amorphous InGaZnO4 of low density (4.75 g/cm³), O atom (neighbours Ga at 1.85 Å (which has 4 O), In at 2.11 Å (5 O), In at 2.12 Å (6 O)), defect-free, quenched sample 8; HSE06 ΔSCF on r2SCAN geometries (remark: not checked against measurements; a learned potential made the glass); O 1s core-level binding energy shift relative to the O average in the defect-free film -0.14 eV
alpha-quartz SiO2 [P3221], Pt interstitial (Pt_i), charge +2, atom: O with 2 Si at 1.69 Å and 1 Pt at 2.00 Å, 2.0 Å from the defect; PBEsol ΔSCF on r2SCAN geometries (remark: such values missed their lab check); O 1s XPS chemical shift relative to the defect-free host 3.38 eV
a-ZrO2-coated a-SiO2, O atom (bonded to 2 Si at 1.63 Å with an angle of 130°; 0.1 Å into the amorphous ZrO2 from the interface) in a stack; r2SCAN ΔSCF on HSE06 geometries (remark: atoms' shifts narrowly missed their lab check; one small model of the interface); ΔBE(O 1s) vs. the amorphous ZrO2 interior mean 1.67 eV